Computed values

Compound	Space group	Case	Method	WF [eV]
NbAs2	C2/m	(110) surface, 9.3 Å film	MS2	5.01
Mg3Sc4Ru	P4/mmm	(110) surface, 6.8 Å film	BEEF-vdW	3.64
Pd5Au2Zn2	C2/m	(001) surface, 11.3 Å film	optB86b-vdW	5.26
NiAu	-	(001) slab, approximately 14 Å thick, with Cu on the outermost Au sites	optB86b-vdW	4.55